First-principles data

bixbyite In$_{2}$O$_{3}$, N at the O position adjacent to Mg at the In position ($\mathrm{N_{O}}$–$\mathrm{Mg_{In}}$), charge +1, spin 1/2, on the In site with 6 O at a mean 2.19 Å, about C1 symmetry, nucleus: In with 5 O at 2.16 to 2.20 Å and 1 N at 2.27 Å, 2.27 Å from the atom with the most spin / PBEsol on HSE06 geometries / indium-115 quadrupole coupling constant eQV_zz/h 123 MHz / net spin within the atom's Voronoi cell 0.000 electrons